Simulation summary

With DFT-r2SCAN, we obtain for AuTl2 [I4/mcm] a main component Vzz of the EFG tensor at Au of -20.7 ×10²¹ V/m², a quadrupole asymmetry parameter for gold of 0.00, an absolute value of eQV_zz/h at the gold nucleus of 273 MHz and a highest nuclear quadrupole resonance frequency of gold of 137 MHz.
With DFT-r2SCAN, we obtain for Ba4Pd3Au [Pmm2] a main component Vzz of the EFG tensor at Au of 20.0 ×10²¹ V/m², a quadrupole asymmetry parameter for gold of 0.29, an absolute value of eQV_zz/h at the gold nucleus of 264 MHz and a highest nuclear quadrupole resonance frequency of gold of 134 MHz.
With DFT-r2SCAN, we obtain for Ca2IrBiN [P4/mmm] a main component Vzz of the EFG tensor at Ir of -57.1 ×10²¹ V/m² and a quadrupole asymmetry parameter for iridium of 0.00.
With DFT-r2SCAN, we obtain for Au2GeSb [Pmmn] a main component Vzz of the EFG tensor at Au of -7.89 ×10²¹ V/m², a quadrupole asymmetry parameter for gold of 0.49, an absolute value of eQV_zz/h at the gold nucleus of 104 MHz and a highest nuclear quadrupole resonance frequency of gold of 54.2 MHz.
With DFT-r2SCAN, we obtain for Y2PtCu [P21/m] a main component Vzz of the EFG tensor at Pt of -18.9 ×10²¹ V/m² and a quadrupole asymmetry parameter for platinum of 0.41.
With r2SCAN+rVV10, we obtain for Rb2AuBi [Cmcm] a main component Vzz of the EFG tensor at Au of -44.5 ×10²¹ V/m² and a quadrupole asymmetry parameter for gold of 0.11.
With DFT-r2SCAN, we obtain for LaPd2Au4 [I4/mmm] a main component Vzz of the EFG tensor at La of 1.28 ×10²¹ V/m², a quadrupole asymmetry parameter for lanthanum of 0.00, an absolute value of eQV_zz/h at the lanthanum nucleus of 6.37 MHz and a highest nuclear quadrupole resonance frequency of lanthanum of 1.36 MHz.
With r2SCAN+rVV10, we obtain for Tl2IrBr2Cl4 [C2/m] a main component Vzz of the EFG tensor at Ir of 2.18 ×10²¹ V/m², a quadrupole asymmetry parameter for iridium of 0.67, an absolute value of eQV_zz/h at the iridium nucleus of 43.1 MHz and a highest nuclear quadrupole resonance frequency of iridium of 23.1 MHz.
Calculations on Cs2RbAu3Bi2 [R-3m] with r2SCAN+rVV10 yield a main component Vzz of the EFG tensor at Au of -39.7 ×10²¹ V/m², a quadrupole asymmetry parameter for gold of 0.25, an absolute value of eQV_zz/h at the gold nucleus of 525 MHz and a highest nuclear quadrupole resonance frequency of gold of 265 MHz.
With r2SCAN+rVV10, we obtain for AuS3O9F3 [P21/c] a main component Vzz of the EFG tensor at Au of -13.3 ×10²¹ V/m², a quadrupole asymmetry parameter for gold of 0.17, an absolute value of eQV_zz/h at the gold nucleus of 176 MHz and a highest nuclear quadrupole resonance frequency of gold of 88.3 MHz.
Calculations on Y5Ir4Au [P4/mmm] with DFT-r2SCAN yield a main component Vzz of the EFG tensor at Au of 5.40 ×10²¹ V/m², a quadrupole asymmetry parameter for gold of 0.00, an absolute value of eQV_zz/h at the gold nucleus of 71.4 MHz and a highest nuclear quadrupole resonance frequency of gold of 35.7 MHz.
With DFT-r2SCAN, we obtain for Rh4PtGa5 [P4/mmm] a main component Vzz of the EFG tensor at Pt of 4.29 ×10²¹ V/m² and a quadrupole asymmetry parameter for platinum of 0.00.
With DFT-r2SCAN, we obtain for ScMnPt2 [Pmmm] a main component Vzz of the EFG tensor at Pt of -11.9 ×10²¹ V/m² and a quadrupole asymmetry parameter for platinum of 0.13.
With DFT-r2SCAN, we obtain for La8IrGa3 [P63mc] a main component Vzz of the EFG tensor at Ir of 23.8 ×10²¹ V/m², a quadrupole asymmetry parameter for iridium of 0.00, an absolute value of eQV_zz/h at the iridium nucleus of 469 MHz and a highest nuclear quadrupole resonance frequency of iridium of 235 MHz.
With DFT-r2SCAN, we obtain for BaAgAu2Sn [I-4m2] a main component Vzz of the EFG tensor at Au of 19.9 ×10²¹ V/m², a quadrupole asymmetry parameter for gold of 0.86, an absolute value of eQV_zz/h at the gold nucleus of 263 MHz and a highest nuclear quadrupole resonance frequency of gold of 147 MHz.
Calculations on ullmannite-type BiIrSe with DFT-r2SCAN yield a main component Vzz of the EFG tensor at Ir of -4.64 ×10²¹ V/m² and a quadrupole asymmetry parameter for iridium of 0.00.